Simulation summary

formula  method  remark  density [g/cm³]
amorphous Fe66Si10B24 alloy  r²SCAN  a learned potential made the glass  6.86